Compound, Space group, Functional, Result
orthorhombic Ir2Tb3Ge3, "Cmcm, No. 63", r²SCAN, Tb-5d N(EF) per eV per Tb atom 0.39; Ir-5d N(EF) per eV per Ir atom 0.43; Ge-4s N(EF) per eV per Ge atom 0.016; Ge-4p N(EF) per eV per Ge atom 0.28
rhombohedral Cu3Se2, "R3m, No. 160", r²SCAN, Cu-3d N(EF) per eV per Cu atom 0.40; Se-4p N(EF) per eV per Se atom 0.70
hexagonal Al5TlAc5, "P-6m2, No. 187", r²SCAN, Ac-6d N(EF) per eV per Ac atom 0.86; Ac-5f N(EF) per eV per Ac atom 0.11; Tl-6s N(EF) per eV per Tl atom 0.030; Tl-6p N(EF) per eV per Tl atom 0.22; Al-3p N(EF) per eV per Al atom 0.28
hexagonal ZrLaGe3, "P63/mmc, No. 194", r²SCAN, La-5d N(EF) per eV per La atom 0.19; La-4f N(EF) per eV per La atom 0.090; Zr-4d N(EF) per eV per Zr atom 0.45; Ge-4s N(EF) per eV per Ge atom 0.017; Ge-4p N(EF) per eV per Ge atom 0.14
ZrMoAl, Imma, r²SCAN, Zr-4d N(EF) per eV per Zr atom 1.23; Mo-4d N(EF) per eV per Mo atom 0.85; Al-3p N(EF) per eV per Al atom 0.18
orthorhombic Ag2IrCa3, "Cmmm, No. 65", r²SCAN, Ca-3d N(EF) per eV per Ca atom 0.26; Ir-5d N(EF) per eV per Ir atom 0.31; Ag-4d N(EF) per eV per Ag atom 0.020
Zr3PtAl3Ge2, P-62m, r²SCAN, Zr-4d N(EF) per eV per Zr atom 1.29; Pt-5d N(EF) per eV per Pt atom 0.40; Al-3p N(EF) per eV per Al atom 0.21; Ge-4s N(EF) per eV per Ge atom 0.010; Ge-4p N(EF) per eV per Ge atom 0.13
tetragonal InTiRh2, "I4/mmm, No. 139", r²SCAN, Rh-4d N(EF) per eV per Rh atom 0.25; Ti-3d N(EF) per eV per Ti atom 0.49; In-5s N(EF) per eV per In atom 0.013; In-5p N(EF) per eV per In atom 0.17
monoclinic In5Ti5Hf2, "C2/m, No. 12", r²SCAN, Hf-5d N(EF) per eV per Hf atom 0.53; Ti-3d N(EF) per eV per Ti atom 0.74; In-5s N(EF) per eV per In atom 0.013; In-5p N(EF) per eV per In atom 0.18
orthorhombic AuCoTa, "Cmcm, No. 63", r²SCAN, Ta-5d N(EF) per eV per Ta atom 0.49; Co-3d N(EF) per eV per Co atom 0.32; Au-5d N(EF) per eV per Au atom 0.060
orthorhombic ZrY3Sb4, "Cmmm, No. 65", r2SCAN+rVV10, Y-4d N(EF) per eV per Y atom 0.28; Zr-4d N(EF) per eV per Zr atom 0.90; Sb-5s N(EF) per eV per Sb atom 0.004; Sb-5p N(EF) per eV per Sb atom 0.096
tetragonal SnTl2Te5, "I4/mcm, No. 140", r2SCAN+rVV10, Tl-6s N(EF) per eV per Tl atom 0.006; Tl-6p N(EF) per eV per Tl atom 0.005; Sn-5s N(EF) per eV per Sn atom 0.012; Sn-5p N(EF) per eV per Sn atom 0.001; Te-5s N(EF) per eV per Te atom 0.001; Te-5p N(EF) per eV per Te atom 0.026
orthorhombic Sc4YO, "Cmcm, No. 63", r²SCAN, Y-4d N(EF) per eV per Y atom 0.74; Sc-3d N(EF) per eV per Sc atom 1.00; O-2p N(EF) per eV per O atom 0.028
orthorhombic Co3Mn2Cr, "Cmmm, No. 65", r²SCAN, Cr-3d N(EF) per eV per Cr atom 1.17; Mn-3d N(EF) per eV per Mn atom 0.37; Co-3d N(EF) per eV per Co atom 0.29
In2MoTeO8, Cmmm, r²SCAN, In-5s N(EF) per eV per In atom 0.004; In-5p N(EF) per eV per In atom 0.003; Mo-4d N(EF) per eV per Mo atom 0.24; Te-5s N(EF) per eV per Te atom 0.046; Te-5p N(EF) per eV per Te atom 0.022; O-2p N(EF) per eV per O atom 0.015
hexagonal NiWP, "P-62m, No. 189", r²SCAN, W-5d N(EF) per eV per W atom 1.31; Ni-3d N(EF) per eV per Ni atom 0.71; P-3p N(EF) per eV per P atom 0.18
tetragonal BiRh4La2As3, "P-4m2, No. 115", r²SCAN, La-5d N(EF) per eV per La atom 0.60; La-4f N(EF) per eV per La atom 0.10; Rh-4d N(EF) per eV per Rh atom 0.72; Bi-6s N(EF) per eV per Bi atom 0.052; Bi-6p N(EF) per eV per Bi atom 0.36; As-4s N(EF) per eV per As atom 0.041
monoclinic Zr2UK2Se6, "C2/m, No. 12", r2SCAN+rVV10, U-6d N(EF) per eV per U atom 0.52; U-5f N(EF) per eV per U atom 0.42; Zr-4d N(EF) per eV per Zr atom 1.07; Se-4p N(EF) per eV per Se atom 0.088
hexagonal SnCuLu, "P63mc, No. 186", r²SCAN, Lu-5d N(EF) per eV per Lu atom 0.21; Lu-4f N(EF) per eV per Lu atom 0.00; Cu-3d N(EF) per eV per Cu atom 0.038; Sn-5s N(EF) per eV per Sn atom 0.004; Sn-5p N(EF) per eV per Sn atom 0.076
orthorhombic MnCr6V5, "Cmmm, No. 65", r²SCAN, V-3d N(EF) per eV per V atom 0.78; Cr-3d N(EF) per eV per Cr atom 0.44; Mn-3d N(EF) per eV per Mn atom 0.18
orthorhombic ZnNi2Co, "Pmmm, No. 47", r²SCAN, Co-3d N(EF) per eV per Co atom 1.00; Ni-3d N(EF) per eV per Ni atom 0.71; Zn-3d N(EF) per eV per Zn atom 0.016
monoclinic PtBaP, "P21/c, No. 14", r2SCAN+rVV10, Ba-5d N(EF) per eV per Ba atom 0.034; Pt-5d N(EF) per eV per Pt atom 0.025; P-3p N(EF) per eV per P atom 0.036
orthorhombic Co3La2, "Immm, No. 71", r²SCAN, La-5d N(EF) per eV per La atom 0.47; La-4f N(EF) per eV per La atom 0.061; Co-3d N(EF) per eV per Co atom 0.44
tetragonal BiPd12Hf3, "P4/mmm, No. 123", r²SCAN, Hf-5d N(EF) per eV per Hf atom 0.32; Pd-4d N(EF) per eV per Pd atom 0.19; Bi-6s N(EF) per eV per Bi atom 0.022; Bi-6p N(EF) per eV per Bi atom 1.65